DFT results

At the r²SCAN with HSE06's shift level, Al-Zr-Hf-O-N glass (cation ratio Al:Zr:Hf = 65:27:8, N/(N+O) = 0.45) (remark: a learned potential made the glass) shows a theoretical Tauc bandgap Eg of 3.67 eV and an optical constant n at 633 nm of 2.123.
According to r²SCAN with HSE06's shift, Hf-Al-La-Zr-O-N glass (cation ratio Hf:Al:La:Zr = 46:26:15:13, N/(N+O) = 0.34) (remark: a learned potential made the glass) has a theoretical Tauc bandgap Eg of 3.75 eV and an optical constant n at 633 nm of 2.235.
At the a learned potential level, amorphous Ge21S79 shows a ρ of 2.269 g cm⁻³, a number density of 33.67 atoms/nm³ and a ⟨r⟩ of 2.426.
According to r2SCAN, ZrHfMgOx glass (Zr:Hf:Mg = 81:12:7) (remark: a learned potential made the glass) has a dielectric constant κ (static) of 22.3.
According to r²SCAN+rVV10, Ti0.54Al0.46Ox glass (remark: a learned potential made the glass) has a ρ of 3.710 g cm⁻³, an elastic modulus of 147 GPa, an average cation coordination number of 5.33, a mean bond length ⟨d⟩ of 1.899 Å and a ΔE_form of -3.27 eV/atom.
According to r2SCAN, amorphous Hf86La14 oxide (remark: a learned potential made the glass) has a dielectric constant κ (static) of 18.5.
According to r²SCAN with HSE06's shift, Al-Si-O-N glass (cation ratio Al:Si = 70:30, N/(N+O) = 0.32) (remark: a learned potential made the glass) has a theoretical Tauc bandgap Eg of 4.88 eV and an optical constant n at 633 nm of 1.792.
According to r²SCAN+rVV10, Si–Se glass (38 at.% Si and 62 at.% Se) (remark: a learned potential made the glass) has a ρ of 3.198 g cm⁻³, an elastic modulus of 15.8 GPa, a ⟨CN⟩ of 2.76, a mean bond length ⟨d⟩ of 2.297 Å and a ΔE_form of -0.363 eV/atom.
According to r²SCAN with HSE06's shift, amorphous As5S79Te16 (remark: a learned potential made the glass) has an optical constant n at 1550 nm of 2.519.
At the r2SCAN level, amorphous Si74Al26 oxide (remark: a learned potential made the glass) shows an energy of formation per atom of -2.927 eV/atom.
According to r2SCAN, amorphous Si73H27 at 2.068 g/cm³ (remark: a learned potential made the glass) has a dielectric constant κ (static) of 12.6.
According to r²SCAN+rVV10, B0.88N0.12:H glass (17 at.% H, 2.525 g/cm3) (remark: a learned potential made the glass) has an elastic modulus of 397 GPa, a ⟨CN⟩ of 5.56, a mean bond length ⟨d⟩ of 1.730 Å, a ΔE_form of 0.0364 eV/atom and a pressure of 16 GPa.
According to r²SCAN with HSE06's shift, Si-Al-O-N glass (cation ratio Si:Al = 54:46, N/(N+O) = 0.11) (remark: a learned potential made the glass) has a theoretical Tauc bandgap Eg of 6.01 eV and an optical constant n at 633 nm of 1.615.
At the r²SCAN with HSE06's shift level, Si0.5Na0.26B0.24Ox glass (remark: a learned potential made the glass) shows a theoretical Tauc bandgap Eg of 6.40 eV and an optical constant n at 633 nm of 1.478.
At the r2SCAN level, amorphous Al50Si35Zr15 oxide (remark: a learned potential made the glass) shows a dielectric constant κ (static) of 7.77.
At the r2SCAN level, As–Te–S glass (5 at.% As, 45 at.% Te and 50 at.% S) (remark: a learned potential made the glass) shows a dielectric constant κ (static) of 22.1.